First-principles data

| crystal | symmetry | case | method | remark | result |
|---|---|---|---|---|---|
| In-Zn-O in the amorphous phase (In:Zn at. ratio 5:1) | - | O atom (bonded to 3 In and 1 Zn; 3.22 Å from the defect) at an O vacancy (charge +2; the missing O was bonded to 3 In and 1 Zn; nearest metals Zn at 2.5 Å, In at 2.6 Å, In at 2.7 Å, In at 2.7 Å and In at 3.0 Å) | LAK on r2SCAN geometries | such values missed their lab check; a learned potential made the glass; the sign means little, as η is near 1 | ¹⁷O QCC (C_Q) -2.80 MHz |
| sublimation 1/2 Mo2(iPr-amd)2(OAc)2(s) → MoC10H20N2O2(g) | - | molecular crystal, SG P-1, 1 f.u./primitive cell | r2SCAN-D4//rev-vdW-DF2 | the same calculation in rev-vdW-DF2 missed its lab check on differences between like compounds | ΔE_sub (static, no vibrations) 345.5 kJ mol⁻¹; ΔH_sub(298 K) estimated as ΔE_static − 2RT 340.5 kJ mol⁻¹ |
| two-atom system of uncharged O and Cr in free space | - | lowest potential curve found, separated-atom asymptote set to zero | scalar-relativistic ωB97M-V | not checked against measurements | pair interaction energy at an interatomic distance of 0.125 Å 9512.2 eV; pair interaction energy at an interatomic distance of 0.15 Å 6931.2 eV; pair interaction energy at an interatomic distance of 0.2 Å 3974.8 eV; pair interaction energy at an interatomic distance of 0.25 Å 2459.5 eV; pair interaction energy at an interatomic distance of 0.3 Å 1624.8 eV; pair interaction energy at an interatomic distance of 0.35 Å 1133.2 eV |
| underdense amorphous InGaZnO4 of density 5.24 g/cm³ | - | O atom (neighbours Ga at 1.84 Å (which has 3 O), Ga at 1.88 Å (4 O), Zn at 2.06 Å (4 O); 2.85 Å from the defect) at an O vacancy (charge +1; the missing O was bonded to 1 Ga and 2 Zn; nearest metals Ga at 1.8 Å, Zn at 2.0 Å, Zn at 2.2 Å, Zn at 3.0 Å and Ga at 3.6 Å) | LAK on r2SCAN geometries | a learned potential made the glass; this form is never the stable one in HSE06 | atomic s spin population ρ_s in the PAW sphere 0.006 electrons; p component of the local spin magnetization in the PAW sphere 0.034 electrons |
| layered hexagonal (held flat) Al0.75Sc0.25N with Ga on 8.33% of the cation sites | - | clamped to the wurtzite phase's (0001) plane at 0% biaxial strain, one quasi-random Al32Sc12Ga4N48 cell | HSE06 on r2SCAN+rVV10 geometries | not checked against measurements | energy referenced to the wurtzite film 306.9 meV per formula unit |
| monoclinic HfO2 | P2_1/c | V_O-Mg_Hf pair, charge +1, spin 1/2, on the O site with 3 Hf at a mean 2.08 Å, about C1 symmetry, nucleus: Hf with 7 O at 2.02 to 2.24 Å, 2.18 Å from the atom with the most spin | r2SCAN on HSE06 geometries | this charge is never the stable one | N↑ − N↓ in the atom's Voronoi cell -0.011 electrons |
| CHCHCH adsorbed on the Si-terminated NiSi2(111) surface | - | - | RPBE//rev-vdW-DF2 | the same calculation in rev-vdW-DF2 missed its lab check | E_f (vs. CH4(g), H2(g)) 4.20 eV |
| CH3CNH adsorbed on Rh(111) | - | - | optB88-vdW//rev-vdW-DF2 | the same calculation in rev-vdW-DF2 missed its lab check | E_form (ref. CH4(g), NH3(g), H2(g)) 1.28 eV |
| t-Hf0.5Zr0.5O2 (101) slab in vacuum (P42/nmc, 8 cation layers) | - | 4 H2O adsorbed on each side of the slab per 45 Å² cell, Hf and Zr on alternating planes, indexed to a 3.6 × 3.6 × 5.2 Å bulk cell | one-shot HSE06 on r2SCAN+rVV10 orbitals and geometries | this method missed its lab check; sensitive to the arrangement of H; the k-mesh can miss a band edge | ionization energy from the bulk VBM averaged over both surfaces 6.50 eV |
| ZrO2 in the polar orthorhombic Pca2_1 phase | - | (101) film, ε_xx = ε_yy = -2% | HSE06 on r2SCAN+rVV10 geometries | not checked against measurements | calculated energy gap 5.51 eV |
| interstitial F in amorphous In-Ga-Zn-O with an In:Ga:Zn atomic ratio of 3:2:1 | - | at a site where it rests at charge -1 as a fluoride ion, with F bonded to Ga at 2.04 Å, Zn at 2.22 Å, In at 2.26 Å, Fermi level at the conduction band minimum, against ½F2 | HSE06 (relaxed in HSE06) | a learned potential made the glass; not checked against measurements; one site in one model | E_form, charge state -1 -3.13 eV |
| epitaxial Fe strained to the in-plane lattice of Ag(111) | - | - | RPBE | the same calculation in r2SCAN+rVV10 missed its lab check on wetting | energy per atom to add ML 1, referenced to strain-free bulk metal (negative if wetting) 1.35 eV; differential formation energy per atom of monolayer 2 (reference: unstrained bulk metal) -0.03 eV; differential formation energy per atom of monolayer 3 (reference: unstrained bulk metal) 0.48 eV; Δγ for the first monolayer, bulk-metal reference 2.81 J/m2; −E_ads per atom for the first monolayer, relative to free atoms (positive = bound) 2.92 eV; ΔE_bury per atom (first ML beneath one substrate layer) -0.44 eV |
| pristine (010) facet of Pnma NiSi (smallest lattice constant b) | - | C atom (bonded to 2 H, N and C; one of 2 alike) of intact adsorbed HNEt2, areal coverage of 0.89 per square nanometer | r2SCAN ΔSCF on r2SCAN+rVV10 geometries | its lab check passed, but had no case like this; the thin slab distorts; the surface is metastable, as it has a lower form | C 1s BE (vs. E_F, one-point calibration to experiment) 286.30 eV |
| the reaction Ti(N(CH3)2)2Cl2* + Al* → Ti(N(CH3)2)2Cl* + AlCl* on Al-terminated Al3Ti(110) | - | - | rev-vdW-DF2 | a lower path, on which other bonds change too, may exist | Ti-Cl separation at the saddle point for the dissociating bond 3.17 angstrom; Cl-Al bond length in the transition state (forming bond) 2.45 angstrom; magnitude of the TS imaginary frequency with the slab atoms held fixed 125 cm-1; net Bader charge of the adsorbate at the transition state -1.60 e; E_ZPE(TS) − E_ZPE(IS) -0.03 eV |
| α-Al2O3 | R-3c | V_Al center, charge state -1, total spin 1, approximate point group C1 | r2SCAN on HSE06 geometries | - | total aluminum spin population -0.03 electrons; total oxygen spin population 2.03 electrons |
| oxygen vacancy (V_O) in the vicinity of the Si4O5N2/Si(001) interface | - | 1.9 Å into the amorphous Si4O5N2 from interface 1, total charge 0, reaction: Si-Si + H2 → Si-H + H-Si | HISS | one path at one site in one model; not checked against measurements | forward activation energy 2.00 eV; activation energy for the reverse reaction, E_a,r 2.36 eV; energy of reaction (final minus initial state) -0.36 eV |
| gas-phase reaction SiI2(CH3)2 → SiI2CH3 + CH3 | - | - | ωB97M-V//PBE0-D3(BJ) | not checked against measurements | molar enthalpy of reaction at 298 K 377.0 kJ mol⁻¹ |
| α-cristobalite SiO2(101) slab bearing 4.9 single silanols (≡Si-OH) per square nanometer of surface | - | band of the O-C stretch of CH3 bonded to O (mixed with the skeletal bend at Hf bonded to five O; the 3rd highest in wavenumber of 3 such; one mode per cell) at the reacting site after the step O-H* + Hf(OMe)4 → O-Hf(OMe)3* + MeOH, 1.6 nm² surface cell | DFT (PBEsol) | not checked against measurements; the product may have lower forms; rough, from few k-points | total in-plane IR intensity per cell (both components added) 220 km/mol |
| tetragonal (P42/nmc) ZrO2:Sc with Sc at a cation-site fraction of 12.5% and compensating V_O at an O-site fraction of 3.12% | - | stress-free, Zr28Sc4O62 SQS supercell, one configuration | HSE06 hybrid DFT | not checked against measurements | average ion-clamped dielectric constant ε_∞ 4.63 |
| aqueous cleavage of the Si-C bond of Si(OH)2-CH2 in the ring Si(OH)2CH2(SiH2CH2)2 (a cluster model of SiC or SiCO) by F⁻ | - | with 3 extra explicit water molecules and 1 M etchant, via an associative route | ωB97M-V/C-PCM//B3LYP-D4 | this method missed its lab check | Δ‡G at 25 °C (greatest increase from the reactants or any preceding local minimum) 136.4 kJ mol⁻¹; common logarithm of the transition-state theory (TST) rate per bond per second in 1 molar etchant at 25 °C -11.1 |
| gaseous CH3CHNC(CH3)NC(CH2)CH3 | - | 10 Pa in 100 Pa of N2 | unimolecular rate theory on ωB97M-V//PBE0-D3(BJ) | this method missed its lab check on main-group rates; faster routes may be missing | log k upper limit (base 10, k in s⁻¹) for total one-step unimolecular decomposition at 100 °C -26.0; log k upper limit (base 10, k in s⁻¹) for total one-step unimolecular decomposition at 200 °C -16.3; log k upper limit (base 10, k in s⁻¹) for total one-step unimolecular decomposition at 300 °C -9.9; log k upper limit (base 10, k in s⁻¹) for total one-step unimolecular decomposition at 400 °C -5.4; minimum possible temperature for the overall single-step unimolecular decomposition rate to reach 0.01 s⁻¹ 505 °C |
| reaction MoO2Br2⁺(g) → MoOBr2⁺(g) + O(g) | - | - | ωB97M-V//ωB97X-D3(BJ) | not checked against measurements | dissociation energy at 0 K 3.88 eV |
| bare Cu(111) | - | reaction CH3S* + H2 → MeSH + H* at a full inhibitor layer of methanethiol (bound by MeSH → CH3S* + ½ H2; 6.1 per nm²), 1.48 nm² cell | r2SCAN+rVV10 | this method missed its lab check on layers' densities and losses | reaction energy from the separated reactants to the adsorbed products 0.49 eV; net reaction energy with reactants and products at infinite separation 1.16 eV; reaction energy between isolated reactants and isolated products, surface annealed 0.91 eV; energy cost of desorbing the volatile by-product 0.67 eV |
| pristine C54 TiSi2(001) | - | Si atom (in H7NSi3; bonded to 2 H and N, and to Si and Ti of the surface) of reacted trisilylamine (split into H8NSi3 (on Si and Ti) and H (on Si and Ti)), areal coverage of 0.64 per square nanometer | RPBE ΔSCF on r2SCAN+rVV10 geometries | not checked against measurements; the thin slab distorts; the surface is metastable, as it has a lower form; other products may be lower | Si 2p3/2 XPS chemical shift vs. Si bonded to 3 H and N in the free SiH3(NSi2H6) molecule, corrected by adding the work function of the surface without the adsorbate -2.81 eV |
| β-Si3N4 | - | O_N-C_Si pair, charge 0, Cs symmetry, atom: the defect's O, with 2 Si as neighbours | r2SCAN meta-GGA | - | maximum eigenvalue of the atom's 3×3 on-site Hessian block (all other atoms frozen) 46.5 eV/Å²; on-site force constant along the intermediate principal axis (all other atoms fixed) 16.4 eV/Å²; on-site force constant along the softest direction (all other atoms fixed) 7.61 eV/Å² |
| ZrSn2 | Fddd | r2SCAN-relaxed structure, a < b < c | LAK | - | ballistic conductance per unit area across the (001) plane 0.368 ×10¹⁵ S/m²; ballistic conductance per unit area across the (100) plane 0.449 ×10¹⁵ S/m²; ballistic conductance per unit area across the (010) plane 0.393 ×10¹⁵ S/m²; ballistic conductance per unit area across the (110) plane 0.433 ×10¹⁵ S/m²; ballistic conductance per unit area across the (101) plane 0.425 ×10¹⁵ S/m²; ballistic conductance per unit area across the (011) plane 0.413 ×10¹⁵ S/m² |
| 4H-SiC | P6_3mc | Mo_i center, total spin moment of 2 μB in the +2 charge state and 1 μB in the +1 charge state | HISS + one-dimensional multiphonon theory with HSE06 coupling | the spin is unsure; the carrier changes its orbital on the way; from an extrapolated curve; such values missed their lab check badly, and real capture can be far faster | direct nonradiative multiphonon hole capture cross section at T = 300 K, initial charge state +1 2.9e-21 cm² |
| isolated system of two neutral silicon atoms | - | lowest electronic state obtained, classical binary collision, repulsive part of the potential only, energy in the centre-of-mass frame | scalar-relativistic ωB97M-V | not checked against measurements | transport cross section at 100 eV 2.73 Å²; transport cross section at 300 eV 1.46 Å²; transport cross section at 1000 eV 0.677 Å²; transport cross section at 3000 eV 0.268 Å² |
| O vacancy in the near-interface region of SiO2 on strained Si0.75Ge0.25(001) (matched to Si) | - | a-SiO2, distance to interface 2: 0.7 Å, site coordination: 2 Si, E_F = E_VBM(Si0.75Ge0.25), reference: O2 molecule | HSE06 hybrid DFT | one site in one model; not checked against measurements | E_form(q = +2) 7.57 eV; E_form(q = +1) 7.33 eV; E_form(q = 0) 5.58 eV |
| Ti-terminated rock-salt TiN(111) / C11b MoSi2(110) junction | - | stacking from bottom to top, 7:3 coincidence cell, strain ≤ 0.6%, close-packed rows rotated by 19° from one crystal to the next | RPBE | the same calculation in r2SCAN missed its lab check; an idealized interface | interfacial work of adhesion between the TiN underlayer and the MoSi2 overlayer 3.82 J/m2 |
| MgO | - | Ti_Mg-B_Mg pair, charge +2, C1 but nearly Cs symmetry, local vibrational mode: the highest of 4 | r2SCAN meta-GGA | - | fractional contribution of the defect's boron atom to the kinetic energy of the mode 0.74; fraction of the mode's kinetic energy on an O atom 1.41 Å from the defect's B (larger fraction of 2 such atoms) 0.12; mode kinetic energy fraction on O at 1.41 Å from the defect B atom (lower value of 2 such neighbors) 0.10; angle between ⟨110⟩ and the displacement of the defect B atom 5 ° |
| gas-phase dissociative ionization e⁻ + GaMe3(PH3) → GaMe3⁺ + PH3 + 2 e⁻ | - | - | CCSD(T)//ωB97X-D3(BJ) | not checked against measurements | E_th (thermochemical, 0 K) 8.96 eV |